| Compound | Symmetry | Theory | Remark | Result |
|---|---|---|---|---|
| (10-12)-oriented Al₂K₂O₉Sb₂ surface | P-3c1, trigonal | r2SCAN | - | VBM depth below vacuum 5.0 eV |
| (010)-oriented O₁₁P₂Si₃ surface | P-1, triclinic | r2SCAN+rVV10 | - | VBM depth below vacuum 8.6 eV |
| Hg5CdZn2S8 | P-42m | r2SCAN | - | shear elastic modulus 19 GPa; Young's modulus E 51 GPa |
| BiHf₁₇O₄₈Sn₆ | P2, monoclinic | r2SCAN | - | volumetric mass density 8.89 g/cm3; decomposition energy (negative if stable) 43 meV atom⁻¹; atomisation energy per atom 6.86 eV/atom |
| (0001)-oriented Dy₃N₄Y surface | P6₃/mmc, hexagonal | r2SCAN | 4f levels left out | VBM depth below vacuum 3.5 eV |
| Fe₁₄Ga₄IrRu₄Te₄ | P4/mmm, tetragonal | r2SCAN | - | incompressibility 108 GPa |
| NaTh2S3 | P-3m1 | r2SCAN | - | heat of formation -2.0 eV/atom |
| AsPd₃ | P4₂/n, tetragonal | HSE06 | - | theoretical VBM–CBM gap 0.0 eV |
| Ca₁₆Sb₂Si₃Te₇ | P1, triclinic | HSE06 | - | theoretical minimum vertical gap between the valence and conduction bands 1.69 eV; bandgap calculated with spin–orbit coupling (SOC) 1.53 eV |
| Co₂Ge₃ | P-3m1, trigonal | r2SCAN | - | shear elastic modulus 37 GPa; Young's modulus E 102 GPa |
| NiTaV | Cmcm, orthorhombic | r2SCAN | - | mean atomic volume 14 Å³ per atom |
| Mn2Co2Ni2SnGe | Pmmm | r2SCAN | - | mean atomic volume 13 Å³ per atom |